First-principles data

The 119Sn nuclear gamma resonance (NGR) spectrum of CaAgSn2 in Cmcm was studied in DFT-r2SCAN, where its Sn Mössbauer shift δ (w.r.t. CaSnO3 or SnO2) equals 2.27 mm/s, its quadrupole splitting ΔEQ of Sn equals 1.03 mm/s, its principal EFG component Vzz at the Sn site equals -10.9 ×10²¹ V/m² and its ηQ(Sn) equals 0.95.